CdInSbSe, (11-20) film, about 9 Å thick (on the ordered crystal's own axes), with As for the outermost Sb
functional: PBEsol
average nearest-neighbor distance: 2.640 Å
thickness excluding van der Waals radii: 7.275 Å
nearest-neighbour distance from a substitution site to the rest of the slab: 2.602 Å

ZnInNO (space group Pca21), (100) surface, 11.7 Å film
functional: HSE06
average nearest-neighbor distance: 1.978 Å
slab thickness between the outermost nuclei: 9.915 Å
minimum distance between any two atoms: 1.873 Å